Calculated properties

Within HSE06 on r2SCAN geometries, an O atom (bonded to 1 Ga and 3 Zn at 1.88 to 2.07 Å) in non-crystalline Ga-Zn oxide of metal composition Ga:Zn = 1:2 (sample 7, generated by quenching, no defect introduced) (remark: such values missed their lab check; a learned potential made the glass) is found to have a ¹⁷O C_Q of -2.53 MHz.

Within LAK on r2SCAN geometries, an O atom (bonded to 3 In and 1 Zn; 3.24 Å from the defect) at an O vacancy (charge +2; the missing O was bonded to 3 In; nearest metals In at 1.9 Å, In at 2.2 Å, In at 2.5 Å, In at 3.0 Å and In at 3.2 Å) in non-crystalline In-Zn oxide of metal composition In:Zn = 2:1 (remark: such values missed their lab check; a learned potential made the glass) is found to have a ¹⁷O C_Q of -2.07 MHz.